According to SG4, indium (space group Cmcm, No. 63) has a minimum optical phonon frequency ω_min at the Γ point (imaginary modes negative) of 34.09 cm^-1.
At the LDA level, Au₂RhTa (space group P4/mmm, No. 123) shows a minimum optical phonon frequency ω_min at the Γ point (imaginary modes negative) of 43.39 cm^-1.
At the HSE level, Fr2AuCl5 (space group P4/mmm) (remark: doubtful: it relaxed to a cell whose proportions differ from the given one's by over 8%) shows a minimum optical phonon frequency ω_min at the Γ point (imaginary modes negative) of 16.13 cm^-1.
At the HISS level, AgPd₅Si (space group P4/mmm, No. 123) shows a minimum optical phonon frequency ω_min at the Γ point (imaginary modes negative) of 73.27 cm^-1.
At the GGA-PBEsol level, wurtzite indium antimonide (shear strain of +1.8% between the [11̄00] and [0001] directions) shows a minimum optical phonon frequency ω_min at the Γ point (imaginary modes negative) of 28.09 cm^-1.
At the vdW-DF-cx level, AlB2-type ZrB2 (space group P6/mmm) shows a minimum optical phonon frequency ω_min at the Γ point (imaginary modes negative) of 456.7 cm^-1.
At the GGA-PBEsol level, Cr₃Ta₄ (space group I4/mmm, No. 139) shows a minimum optical phonon frequency ω_min at the Γ point (imaginary modes negative) of 43.98 cm^-1.
According to SevenNet-l3i5 (machine-learned potential), V₃TaN₄ (space group Cmm2, No. 35) has a minimum optical phonon frequency ω_min at the Γ point (imaginary modes negative) of 129.8 cm^-1.
According to HSE, PbSi3CGe3 (space group Amm2) has a minimum optical phonon frequency ω_min at the Γ point (imaginary modes negative) of 52.98 cm^-1.
According to rev-vdW-DF2, aluminum thiophosphate (space group I222, No. 23) has a minimum optical phonon frequency ω_min at the Γ point (imaginary modes negative) of 78.07 cm^-1, an orientation-averaged phonon thermal conductivity at 300 K of 7.397 W m⁻¹ K⁻¹ and a mean κ_lat of the monoisotopic crystal at T = 300 K of 7.468 W m⁻¹ K⁻¹.
At the PET-OMat-S (machine-learned potential) level, ordered InAs₀.₂₅P₀.₇₅ (space group Pm3̄m, No. 221) (+2% [110] uniaxial strain) shows a minimum optical phonon frequency ω_min at the Γ point (imaginary modes negative) of 24.21 cm^-1.
At the vdW-DF3-opt1 level, tantalum tetratelluride (space group P4/mcc, No. 124) shows a minimum optical phonon frequency ω_min at the Γ point (imaginary modes negative) of 48.63 cm^-1.
According to BEEF-vdW, calcium gallate (space group Fd3̄m, No. 227) has a minimum optical phonon frequency ω_min at the Γ point (imaginary modes negative) of 133.8 cm^-1.
At the GGA-PBEsol level, CaRbH₂F (space group P4/mmm, No. 123) (+0.8% [100] uniaxial strain) shows a minimum optical phonon frequency ω_min at the Γ point (imaginary modes negative) of 61.99 cm^-1, an average electronic part of the relative permittivity of 2.889 and a long-wavelength index of refraction (isotropic average) of 1.700.
According to r²SCAN, MoHfGe (space group Pnma, No. 62) (-0.5% (010) biaxial strain) has a minimum optical phonon frequency ω_min at the Γ point (imaginary modes negative) of 86.80 cm^-1.
According to r2SCAN+D3(BJ), 1T-tantalum disulfide (space group P3̄m1, No. 164) (+2.4% [112̄0] uniaxial strain) has a minimum optical phonon frequency ω_min at the Γ point (imaginary modes negative) of 217.3 cm^-1.
At the GGA-PBEsol level, WLiRbO₄ (space group I4̄, No. 82) (-2.4% [001] uniaxial strain) shows a minimum optical phonon frequency ω_min at the Γ point (imaginary modes negative) of 77.45 cm^-1.
According to HSE, Ni₅Ta (space group P6̄2m, No. 189) (-4.5% axial strain along [0001] at fixed cross-section) has a minimum optical phonon frequency ω_min at the Γ point (imaginary modes negative) of 153.1 cm^-1.
According to rVV10, Sn₂Ge₃SeTe₄ (space group R3m, No. 160) (-0.8% (112̄0) biaxial strain) has a minimum optical phonon frequency ω_min at the Γ point (imaginary modes negative) of 31.03 cm^-1.
According to SevenNet-l3i5 (machine-learned potential), TaCa₂RbO₅ (space group Immm, No. 71) has a minimum optical phonon frequency ω_min at the Γ point (imaginary modes negative) of 89.28 cm^-1.
At the SOGGA11 level, Pd₂Ti (space group I4/mmm, No. 139) (-1% [001] uniaxial strain) shows a minimum optical phonon frequency ω_min at the Γ point (imaginary modes negative) of 123.4 cm^-1.
According to MACE-MPA-0 (machine-learned potential), Sn₅Si₂C (space group Cmm2, No. 35) (remark: doubtful: it relaxed to a cell whose proportions differ from the given one's by over 8%) has a minimum optical phonon frequency ω_min at the Γ point (imaginary modes negative) of 16.84 cm^-1.
According to r²SCAN, Al₂Ag₂SSe₃ (space group C2, No. 5) (+3.6% [100] uniaxial strain) has a minimum optical phonon frequency ω_min at the Γ point (imaginary modes negative) of 30.22 cm^-1, an average electronic part of the relative permittivity of 5.912 and a long-wavelength index of refraction (isotropic average) of 2.432.
According to r²SCAN, AlGaAsSb (space group Pmm2, No. 25) (external pressure of 3 GPa) (remark: doubtful: the pseudopotential, basis or grid may have caused an error) has a minimum optical phonon frequency ω_min at the Γ point (imaginary modes negative) of 73.31 cm^-1.
At the r²SCAN level, VWSi2C4 (space group P3m1) (on the lattice of HfWSi2C4) shows a minimum optical phonon frequency ω_min at the Γ point (imaginary modes negative) of 98.29 cm^-1.
According to GGA-PBEsol, Sc₂CuPd (space group Fm3̄m, No. 225) (at the lattice parameters of PdCuAl₂) has a minimum optical phonon frequency ω_min at the Γ point (imaginary modes negative) of 155.5 cm^-1.
At the r²SCAN level, defect chalcopyrite CdGa2Te4 (space group I-4) shows a minimum optical phonon frequency ω_min at the Γ point (imaginary modes negative) of 51.92 cm^-1, an orientation-averaged phonon thermal conductivity at 300 K of 3.546 W m⁻¹ K⁻¹, a κ_lat ⊥ c at 300 K of 3.287 W m⁻¹ K⁻¹, a phonon thermal conductivity along the c-axis at 300 K of 4.062 W m⁻¹ K⁻¹ and a mean κ_lat of the monoisotopic crystal at T = 300 K of 3.600 W m⁻¹ K⁻¹.
At the GGA-PBEsol level, PtRhW (space group Imm2, No. 44) shows a minimum optical phonon frequency ω_min at the Γ point (imaginary modes negative) of 119.7 cm^-1, a dimensionless electron–phonon coupling λ_el-ph of 0.388 and an electron MFP at 300 K of 8.735 nm.
At the PET-MAD-S 1.6 (machine-learned potential) level, Cs₃H₂F (space group P3̄m1, No. 164) shows a minimum optical phonon frequency ω_min at the Γ point (imaginary modes negative) of 37.70 cm^-1.
At the HSE level, Zn₃Cd₃S₂Se₄ (space group P3m1, No. 156) (-1.6% [11̄00] uniaxial strain) shows a minimum optical phonon frequency ω_min at the Γ point (imaginary modes negative) of 25.58 cm^-1.
At the r²SCAN level, GaIn₅P₅As (space group P3m1, No. 156) (-1% (112̄0) biaxial strain) shows a minimum optical phonon frequency ω_min at the Γ point (imaginary modes negative) of 33.20 cm^-1.
At the GGA-PBEsol level, GaY₃O₆ (space group Cmc2₁, No. 36) (external pressure of 12 GPa) shows a minimum optical phonon frequency ω_min at the Γ point (imaginary modes negative) of 93.98 cm^-1, an average electronic part of the relative permittivity of 4.236 and a long-wavelength index of refraction (isotropic average) of 2.058.